First-principles data

GGA-PBEsol predicts that Rb4BrF3 (space group Pm-3m) (remark: doubtful: the cell and its end members may not have kept one structure) has an energy relative to the composition-weighted average of RbF and RbBr in their Fm-3m forms of 152.0 meV atom⁻¹.